LiMgAgSi (F-43m, cubic) | r²SCAN+rVV10 | bulk modulus K: 69 GPa
BaCaTaN3 (C2/c, monoclinic) | hybrid DFT (HSE06) | calculated direct band gap: 2.65 eV
GdAgTi2O6 (Pmn21, orthorhombic) | DFT (r2SCAN) | G-modulus: 56 GPa | elastic modulus (E): 150 GPa
SrGd3Ti4O12 (Pm, monoclinic) | DFT (r2SCAN) | crystallographic density D_x: 6.65 g/cc | formation energy ΔE_cp relative to the most competing phases: 7 meV/atom | atomisation energy per atom: 6.81 eV per atom | DOS(E_F): 0.18 per eV per atom
CrF2 (Pnma, orthorhombic) | r²SCAN+U | G-modulus: 11 GPa | elastic modulus (E): 29 GPa
Ge13Si4 (Fd-3m, cubic), temperature: 300 | self-consistent phonons (a learned potential corrected by r²SCAN, on DFT's structure as the potential relaxed it when warm) | SCPH lowest static phonon frequency of the superlattice at 300 K with an interatomic potential corrected to the r2SCAN level: 54 cm-1 | lowest cell-doubling ω_static (SCPH, 300 K, r2SCAN-corrected MLP): 54 cm-1 | static frequency of the lowest Γ-point optical phonon at 300 K from SCPH with an r2SCAN-corrected potential: 79 cm-1 | degree of anharmonicity at 300 K (SCPH, machine-learned potential corrected to r2SCAN): 0.16 | volume at 300 K from SCPH with an r2SCAN-corrected machine-learned potential: 25.53 Å^3/atom | vibrational contribution to the free energy at 300 K by SCPH with an interatomic potential corrected to the r2SCAN level: -1.9 meV/atom
Ba3ZnTe2S3 (P63/m) | r²SCAN+rVV10 | crystallographic density D_x: 5.01 g/cc | formation energy ΔE_cp relative to the most competing phases: 61 meV/atom | atomisation energy per atom: 4.25 eV per atom
KInTe2 (I4/mcm, tetragonal) | a fit to the RPA's screening (on r²SCAN's bands) | inverse screening length: 1.14 Å⁻¹
Cu2HgSiTe3S (Cm, monoclinic) | r²SCAN+rVV10 | crystallographic density D_x: 6.34 g/cc | formation energy ΔE_cp relative to the most competing phases: 45 meV/atom | atomisation energy per atom: 3.25 eV per atom
KMoO2 (R-3m, rhombohedral) | r²SCAN+U | bulk modulus K: 108 GPa
La8Ge10Si8O13 (P-3m1) | DFT (r2SCAN) | electronic dielectric constant: 8.33 | min ω_opt(Γ): 21 cm-1 | highest phonon frequency at Γ with the non-analytical term correction: 927 cm-1
K2Zn3SnTe6 (C2/c), temperature: 300 | Boltzmann equation in PET-MAD, on a structure that the potential relaxed and DFT didn't | phonon ⟨Γ/ω⟩ at 300 K (MLIP, BTE): 19.17 %
ZnSiBi2 (I-42d) | r²SCAN+rVV10 | bulk modulus K: 48 GPa
Mg2Sc3AlS8 (R-3m, rhombohedral) | hybrid DFT (HSE06) | calculated energy band gap: 2.6 eV
TmAcSc2O6 (Pmc21, orthorhombic) | DFT (r2SCAN) | crystallographic density D_x: 7.48 g/cc | formation energy ΔE_cp relative to the most competing phases: 58 meV/atom
CuZn2 (Cmcm, orthorhombic), spin-orbit: if heavy | DFT (r2SCAN) | minimum over directions of the phonon-limited resistivity ρ at 300 K (r2SCAN, with SOC correction if any): 3.71 μΩ-cm | maximum-to-minimum directional resistivity ratio from r2SCAN with any spin-orbit coupling correction: 1.14 | phonon-limited resistivity at 77 K from the Ziman formula (r2SCAN, including any spin-orbit correction): 0.67 μΩ-cm | temperature coefficient of the phonon-limited resistivity at 300 K (r2SCAN, with any spin-orbit correction): 0.357 % per K | τ_Drude (300 K, r2SCAN, SOC-corrected where applicable): 14.3 fs | r²SCAN intraband plasma frequency with spin-orbit coupling correction, if any: 9.22 eV
AgScP2S6 (P-31c, trigonal) | DFT (r2SCAN) | electronic contribution to the dielectric constant from r2SCAN: 6.14
GeSi8As7 (P2/m, monoclinic) | Boltzmann equation in r²SCAN | ratio of coherence conductivity κ_c to total lattice thermal conductivity κ_L at 300 K (BTE with the r2SCAN functional): 0.41 % | ratio of the largest to the smallest principal lattice thermal conductivity at 300 K calculated with r2SCAN: 38.8 | r2SCAN phonon thermal conductivity κ_ph in the direction of poorest heat conduction at 300 K: 1.34 W/(m K) | mode-averaged phonon linewidth normalized by frequency at 300 K with the r2SCAN meta-GGA: 0.4 % | κ_l,avg (300 K, phonon BTE, r2SCAN): 25.26 W/(m K)
MnCuSi2P4 (I-4, tetragonal) | Meep, on r²SCAN | wire-grid polarizer extinction ratio at 365 nm: 27.3 dB | TM transmittance of the wire-grid polarizer at 365 nm: 66 %
MnPtRh2O6 (R3, rhombohedral), temperature: 300 | Boltzmann equation in r²SCAN+U | mean phonon Γ/ω at 300 K (r2SCAN+U BTE): 0.76 % | relative contribution of phonon coherences to the lattice thermal conductivity at 300 K (BTE, r2SCAN+U): 0.58 %
2H delafossite CuCoO2 | Meep, on r²SCAN+U with the gap of HSE06 | wire-grid polarizer extinction ratio at 248 nm: 48.5 dB | TM transmittance of the wire-grid polarizer at 248 nm: 39 %
KNa3Ta4Si8O28 (P1), (100) surface | DFT (r2SCAN) | surface energy σ: 0.7 J m-2
Sr2PtIn2As3 (P-6m2, hexagonal) | r²SCAN with spin-orbit coupling | mean spin-splitting energy ⟨ΔE⟩ at E_F (r²SCAN): 141 meV
BaS2O6F2 (P-3m1, trigonal), element: O, hole: whole | DFT (r2SCAN) | offset of the first spectral maximum above the first inflection: 0.5 eV